{"compound": "(2×2) phase of fcc-site O on Pt(111) at 1/4 ML coverage", "system": "adsorbed product of the step Ru(dmbd)(CO)3 → Ru(dmbd)(CO)2* + CO* (dmbd = 2,3-dimethylbutadiene), adsorbed at a surface density of 0.94 × 10¹⁴ per cm²", "method": "r²SCAN on r²SCAN+rVV10 geometries", "remark": "the program warned about the relaxation's electronic state; the product may have lower forms", "Φ (with adsorbate) [eV]": 4.57}
{"compound": "bare θ-TaN(0001), ending in Ta", "system": "reacted SiMe3(NMe2) (split into C4H12NSi (on Ta), CH2 (on Ta) and H (on Ta)), adsorbed at a surface density of 1.12 × 10¹⁴ per cm²", "method": "r²SCAN on r²SCAN+rVV10 geometries", "remark": "the surface is metastable, as it has a lower form; other products may be lower", "Φ (with adsorbate) [eV]": 3.54}
{"compound": "bare (100) face of TiN", "system": "reacted SiBr4 (split into Br3Si (on Ti) and Br (on Ti)), adsorbed at a surface density of 0.86 × 10¹⁴ per cm²", "method": "r²SCAN on r²SCAN+rVV10 geometries", "remark": "other products may be lower", "Φ (with adsorbate) [eV]": 4.46}
{"compound": "bare (001) surface of C54-TiSi2", "system": "intact adsorbed SiH3Cl, adsorbed at a surface density of 0.64 × 10¹⁴ per cm²", "method": "r²SCAN on r²SCAN+rVV10 geometries", "remark": "the thin slab distorts; the surface is metastable, as it has a lower form; at best metastable, as a reacted form is lower", "Φ (with adsorbate) [eV]": 4.36}
{"compound": "clean Cu(111)", "system": "intact adsorbed C2H5, adsorbed at a surface density of 1.14 × 10¹⁴ per cm²", "method": "r²SCAN on r²SCAN+rVV10 geometries", "Φ (with adsorbate) [eV]": 4.36}